DFT results

According to DFT-LDA, beta-GaInO$_3$(001) surface (11.8 Å thick layer) has a conduction band minimum below the vacuum level of 6.3 eV.
At the r²SCAN level, 3C-gallium phosphide(110) surface (5.8 Å thick layer) shows a conduction band minimum below the vacuum level of 5.0 eV. Measurements on the (110) surface of GaP (F-43m) find an electron affinity of 3.45 eV (single crystal, (110) face, cleaved surface, approximate preliminary value, photoemission).
According to rev-vdW-DF2, a two-dimensional structure of ordered Sn$_{0.5}$Ge$_{0.5}$Se (Pmc2$_1$) (2 ML) (remark: doubtful) has a conduction band minimum below the vacuum level of 4.2 eV.
According to DFT-LDA, a sheet of BN (P-6m2) (2 layers) (remark: doubtful) has a conduction band minimum below the vacuum level of 1.8 eV. In experiments on BN (cubic, F-43m), the electron affinity is -0.3 eV.
According to GGA-PBE, Ga$_2$InSb$_3$(100) surface (Imm2) (4.4 Å thick layer) has a conduction band minimum below the vacuum level of 3.6 eV.
At the PBE0@PBE level, the (10-10) surface of ZrSiC2 (P63mc) (14.2 Å film) shows a conduction band minimum below the vacuum level of 2.5 eV.
At the GGA-PBE level, In$_3$P$_2$Sb(100) surface (I-4m2) (6.5 Å thick layer) shows a conduction band minimum below the vacuum level of 4.6 eV.
According to rev-vdW-DF2, a sheet of CrSiTe3 (R-3) (2 layers) has a conduction band minimum below the vacuum level of 4.7 eV.
According to GGA-PBEsol, AlGaInP$_3$(010) surface (Imm2) (9.9 Å thick layer) has a conduction band minimum below the vacuum level of 4.5 eV.
At the HSE06@PBE level, a two-dimensional structure of BiSbSeTe$_2$ (R3m) (2 ML) (remark: doubtful) shows a conduction band minimum below the vacuum level of 4.4 eV.
According to GGA-PBEsol, a (10-10) film of CdSe (about 11 Å thick) has a conduction band minimum below the vacuum level of 4.4 eV.
According to PBE+D3(BJ), GaInS$_3$(010) surface (Cm) (7.7 Å thick layer) has a conduction band minimum below the vacuum level of 4.1 eV.
At the PW91 level, the (010) surface of PbZnS2 (Cm) (7.6 Å film) (remark: doubtful: the cells may differ in a second way, such as a distortion that only some of them made, so their differences needn't come from the stated change) shows a conduction band minimum below the vacuum level of 3.2 eV.
According to GGA-PBE, a two-dimensional structure of ordered Sb$_2$Se$_{1.5}$S$_{1.5}$ has a conduction band minimum below the vacuum level of 4.3 eV.
At the GGA-PBEsol level, ferroelectric lithium tantalate(11-20) surface (10.3 Å thick layer) shows a conduction band minimum below the vacuum level of 3.4 eV.
At the GGA-PBE level, the (100) surface of HfGeO4 (I-4m2) (7.7 Å film) shows a conduction band minimum below the vacuum level of 3.8 eV.
At the DFT-LDA level, ordered Hf$_{0.5}$Ti$_{0.5}$O$_2$(010) surface (P2$_1$/c) (9.5 Å thick layer) shows a conduction band minimum below the vacuum level of 5.1 eV.
According to GGA-PBEsol, ordered Cd$_{0.5}$Zn$_{0.5}$S(11-20) surface (R3m) (4.0 Å thick layer) has a conduction band minimum below the vacuum level of 3.8 eV.
According to GGA-PBEsol, t-zirconia(100) surface (3.6 Å thick layer) has a conduction band minimum below the vacuum level of 2.6 eV. Experimentally, ZrO2 (phase not stated) has an electron affinity of 2.4 eV.
At the GGA-PBE level, AlGaNAs(11-20) surface (P3m1) (3.6 Å thick layer) shows a conduction band minimum below the vacuum level of 3.1 eV.
According to GGA-PBE, GeSi$_5$(11-20) surface (P3m1) (3.9 Å slab, dangling bonds saturated with H) has a conduction band minimum below the vacuum level of 3.0 eV.
At the GGA-PBE level, a (010)-oriented surface of CdSb (cadmium antimonide) (Pbca) (8.3 Å thick layer) shows a conduction band minimum below the vacuum level of 3.8 eV.
According to HSE06@PBE, a two-dimensional structure of ordered GeS$_{0.5}$Se$_{0.5}$ (P2$_1$/m) (2 ML) has a conduction band minimum below the vacuum level of 3.3 eV.
According to GGA-PBEsol, ordered Cd$_{0.4}$Hg$_{0.6}$Se$_{0.4}$Te$_{0.6}$(100) surface (Imm2) (9.0 Å thick layer) has a conduction band minimum below the vacuum level of 4.4 eV.